Simulation summary

According to HISS, SrMg5 in P6/mmm has a density of states within about 0.2 eV of the Fermi energy of 0.527 states/eV per atom, a Hill shear modulus of 18.30 GPa, a Hill-averaged Young's modulus of 45.59 GPa, an elastic constant C11 of 47.25 GPa, an elastic constant C12 of 23.60 GPa and an elastic constant C13 of 15.07 GPa.
At the SCAN level, Ti4C2GeCd in P-6m2 shows a density of states within about 0.2 eV of the Fermi energy of 0.388 states/eV per atom.
According to LDA, Ni3Sn in I4/mmm has a density of states within about 0.2 eV of the Fermi energy of 0.632 states/eV per atom and a ⟨vF⟩ of 4.050 10⁵ m/s.
At the HISS level, Lu2Ni2Al in Immm shows a density of states within about 0.2 eV of the Fermi energy of 0.397 states/eV per atom.
According to LAK, Co2IrSi3 in P4/mmm (on the lattice of Ru2IrSi3) has a density of states within about 0.2 eV of the Fermi energy of 0.268 states/eV per atom, a spin polarization P close to the Fermi level of 65.10 % and a largest atomic spin magnetic moment of 1.251 μ_B.
According to r2SCAN, Ti3FeRh2 in P4/mmm (remark: doubtful) has a density of states within about 0.2 eV of the Fermi energy of 0.808 states/eV per atom.
At the HSE06 level, ordered Ti0.25Zr0.75 in Pmm2 shows a density of states within about 0.2 eV of the Fermi energy of 0.613 states/eV per atom.
According to HSE06, CaLaAl2Si2 in P-3m1 has a density of states within about 0.2 eV of the Fermi energy of 0.390 states/eV per atom, a Hill shear modulus of 50.16 GPa, a Hill-averaged Young's modulus of 120.5 GPa, an elastic constant C11 of 171.3 GPa, an elastic constant C12 of 50.68 GPa and an elastic constant C13 of 35.68 GPa.
According to r²SCAN+rVV10, Ba2MnZn2As2O2 in I4/mmm has a density of states within about 0.2 eV of the Fermi energy of 0.054 states/eV per atom, a spin polarization P close to the Fermi level of 42.36 % and a largest atomic spin magnetic moment of 4.163 μ_B.
According to HSE06, MgScIrPt in F-43m (remark: doubtful) has a density of states within about 0.2 eV of the Fermi energy of 0.211 states/eV per atom.
At the vdW-DF-cx level, Zr3Ti3Sn2P in P-62m shows a density of states within about 0.2 eV of the Fermi energy of 0.401 states/eV per atom.
At the PBEsol level, BaPdAgIn in R3m shows a density of states within about 0.2 eV of the Fermi energy of 0.573 states/eV per atom, a ⟨vF⟩ of 5.567 10⁵ m/s, a Hill shear modulus of 20.51 GPa, a Hill-averaged Young's modulus of 53.90 GPa, an elastic constant C11 of 103.7 GPa and an elastic constant C12 of 51.70 GPa.
According to rev-vdW-DF2, CsVTe3 in C222_1 has a density of states within about 0.2 eV of the Fermi energy of 0.318 states/eV per atom.
At the r2SCAN level, YRh2NiB in P4/mmm shows a density of states within about 0.2 eV of the Fermi energy of 0.061 states/eV per atom.
At the PBEsol level, VCr3B2 in Fmm2 (-0.8% uniaxial strain along [001]) shows a density of states within about 0.2 eV of the Fermi energy of 0.822 states/eV per atom, a strain energy Es of 0.845 meV per atom and a uniaxial normal stress (compression negative) of -3.639 GPa.
According to HSE06, GeSiC in P3m1 (-1% uniaxial strain along [0001]) has a density of states within about 0.2 eV of the Fermi energy of 0.140 states/eV per atom, a strain energy Es of 1.438 meV per atom and a uniaxial normal stress (compression negative) of -3.255 GPa.